Calculated properties

compound, case, functional, remark, energy of reaction for ligand uptake [eV]
AlF3/α-AlF3(01-12) with one AlF3 unit added, "reaction AlCl2* + F* + HCl(g) → AlCl3* + HF(g) at the added Al atom (originally bonded to 5 F), lateral cell area of 1.92 nm²", RPBE//r²SCAN+rVV10, not checked against measurements; a state may be metastable, 0.55
fluorinated α-Al2O3 (0001) surface with an F coverage of 10.2 nm⁻², "reaction Al* + F* + HI(g) → AlI* + HF(g) at a top Al atom (originally bonded to 3 F and 3 O), restructured surface, 1.37 nm² supercell", ωB97M-V//r²SCAN+rVV10, "not checked against measurements; the starting site has a lower form; the surface has many rebuilt forms, and lower ones may exist", 0.20
clean m-HfO2(-111), "reaction Hf* + iPrOH(g) → Hf(OiPr)* + H* (on O) at a top Hf atom (originally bonded to 6 O), lateral cell area of 1.31 nm²", r²SCAN+rVV10, not checked against measurements, -1.99